Computed values

Compound  Space group  System  Functional  Remark  Result
C  Fd-3m  Rh on C's site, net spin 0 μB at charge +1 and 1 μB at charge 0  HSE  such values missed their lab check  lattice relaxation energy in charge state +1, starting from the relaxed structure of charge state 0 0.32 eV; S (q = +1, from the q = 0 geometry) 8.7; 1D effective phonon energy ħΩ, charge +1, +1/0 CCD 37 meV; lattice relaxation energy in charge state 0, starting from the relaxed structure of charge state +1 0.30 eV; S (q = 0, from the q = +1 geometry) 8.6; 1D effective phonon energy ħΩ, charge 0, +1/0 CCD 35 meV
monoclinic hafnium(IV) oxide  P21/c, #14  complex formed by Sc substituting for Hf and an interstitial Cu atom, net spin 0 μB at charge 0 and 1 μB at charge -1, in a metastable form at charge 0  HISS  one charge is never the lowest (negative U); such values missed their lab check  lattice relaxation energy in charge state 0, starting from the relaxed structure of charge state -1 1.38 eV; S (q = 0, from the q = -1 geometry) 38; 1D effective phonon energy ħΩ, charge 0, 0/-1 CCD 31 meV; 1D effective phonon energy ħΩ, charge -1, 0/-1 CCD 29 meV
zircon-type ZrSiO4  -  P substituting for Si, net spin 1 μB at charge -2 and 0 μB at charge -3, in a metastable form at charge -3  r²SCAN  one charge is never the lowest (negative U); one charge would lose its carrier to a band; such values missed their lab check  lattice relaxation energy in charge state -2, starting from the relaxed structure of charge state -3 1.10 eV; S (q = -2, from the q = -3 geometry) 26; 1D effective phonon energy ħΩ, charge -2, -2/-3 CCD 35 meV; 1D effective phonon energy ħΩ, charge -3, -2/-3 CCD 33 meV; luminescence band width at 0 K for capture of a hole by the defect with charge -3 0.54 eV
beta-Ga2O3  C2/m  C on O's site next to a vacancy of O, on the O site with 3 Ga neighbours at a mean 1.91 Å and the O site with 4 Ga neighbours at a mean 2.01 Å, net spin 1 μB at charge +1 and 0 μB at charge 0, in a metastable form at charge +1  HSE  one charge is never the lowest (negative U); such values missed their lab check  lattice relaxation energy in charge state +1, starting from the relaxed structure of charge state 0 1.17 eV; S (q = +1, from the q = 0 geometry) 32; 1D effective phonon energy ħΩ, charge +1, +1/0 CCD 31 meV; lattice relaxation energy in charge state 0, starting from the relaxed structure of charge state +1 1.33 eV; S (q = 0, from the q = +1 geometry) 32; 1D effective phonon energy ħΩ, charge 0, +1/0 CCD 37 meV